| Crystal | Space group | Case | Method | Remark | Result |
|---|---|---|---|---|---|
| MoIr3Al2(110) | P4/mmm | d_slab = 10.2 Å | r2SCAN | - | E_vac − EF 4.9 eV |
| AlBN2(11-20) | R3m | d_slab = 7.1 Å | SCAN+rVV10 | - | IP 5.0 eV |
| YZnRhGe2(100) | I-4m2 | d_slab = 4.0 Å | HSE06 | - | density of states within about 0.2 eV of the Fermi energy 0.313 states/eV per atom |
| Ca4Ag2ZnGa(11-20) | R-3m | d_slab = 12.8 Å | r2SCAN | - | density of states within about 0.2 eV of the Fermi energy 0.631 states/eV per atom |
| GaAl3Sb4 | Amm2 | Se_Sb defect (next to 4 Al), sublattice concentration 1/16 | WC | doubtful: it includes the strain energy of another functional's geometry | substitution energy E_sub -0.2 eV |
| Zn3N2 | Ia-3 | Cd_Zn defect, sublattice concentration 1/24 | MACE-MPA-0 (machine-learned potential) | - | substitution energy E_sub 1.0 eV |
| Cu2ZnSiO4 | C2/m | - | SCAN+rVV10 | doubtful: it includes the strain energy of another functional's geometry | ΔHf -1.7 eV per atom |
| KBH4(100) | P42/nmc | d_slab = 7.0 Å | r2SCAN | - | surface energy per unit area 0.3 J m⁻² |
| Ti2RuNiSb2 | I-42d | - | TASK | - | calculated VBM–CBM gap 0.6 eV |
| Ba6NO3F2 | C2/m | - | r2SCAN | - | density of states within about 0.4 eV of the Fermi energy 0.193 states/eV per atom |
| α-CuGaO2 | - | Re_Ga defect, 25% Re substitution | r2SCAN+D3(BJ)-ATM | doubtful: the moment doesn't fit the electron count, so bands are partly filled on this k-mesh | net spin magnetisation per cell 2.139 Bohr magnetons; maximum local spin moment 1.321 Bohr magnetons |
| Au3CuGa2(001) | Pmmn | d_slab = 10.8 Å | GAM | doubtful: it includes the strain energy of another functional's geometry | surface energy per unit area 1.1 J m⁻² |
| Zr4NbC5 | R-3m | - | rev-vdW-DF2 | doubtful: it includes the strain energy of another functional's geometry | ΔHf -0.9 eV per atom |
| Au8Al | I4/mmm | - | SevenNet-l3i5 (machine-learned potential) | - | ΔHf -0.1 eV per atom |
| K2SrZn2Se2S2 | Cm | - | SevenNet-0+D3(BJ) (machine-learned potential) | - | G_Hill 12.42 GPa; VRH-averaged elastic modulus E 32.27 GPa; largest normal-mode wavenumber at the simulation cell's Brillouin-zone center 282.8 cm⁻¹; mixing energy relative to K2SrZn2S4 and K2SrZn2Se4 in the C2/m structure 3.618 meV per atom; Hill-averaged Poisson ratio 0.299; longitudinal acoustic velocity (polycrystalline average) 3.427 km s⁻¹ |
| InGa5P2As4 | Pmm2 | Cd_Ga defect (site 1 of 5), sublattice concentration 1/10 | r2SCAN+rVV10 | doubtful: it includes the strain energy of another functional's geometry | substitution energy E_sub 1.4 eV |
| SrHOBr | P63mc | - | MS-PBEl | - | orientationally averaged effective hole mass (harmonic average) 1.441 m_e |
| Sc7Co2Se2 | Imm2 | (010) surface, 13.8 Å film | optPBE-vdW | - | density of states within about 0.2 eV of the Fermi energy 1.016 states/eV per atom |
| Sc4ZrO | P-1 | He_i^× defect, 36-site supercell | PBEsol | - | density of states within about 0.4 eV of the Fermi energy 1.098 states/eV per atom |
| Ba9In4(101) | I4/m | d_slab = 16.2 Å | HISS | - | E_vac − EF 2.2 eV |
| Sb2TeSe2 | C2/m | - | r2SCAN+rVV10 | doubtful: it includes the strain energy of another functional's geometry | mixing energy relative to Sb2Te3 and Sb2Se3 in the R-3m structure -7.179 meV per atom |
| Mg6CuGa | Amm2 | Li_Mg defect (site 2 of 4), sublattice concentration 1/24 | LDA | - | density of states within about 0.4 eV of the Fermi energy 0.329 states/eV per atom |
| Cs2Rb4Au6Sb3As | Pm | - | PET-MAD-S 1.6 (machine-learned potential) | - | isotropic aggregate VS 1.079 km s⁻¹; elastic-constant Debye temperature TD 111.6 K |
| CsRb2Ag3As2 | R-3m | - | PBEsol | - | G_Hill 11.37 GPa; VRH-averaged elastic modulus E 29.42 GPa; C11 38.51 GPa; C12 12.65 GPa; C13 17.44 GPa; C33 43.20 GPa |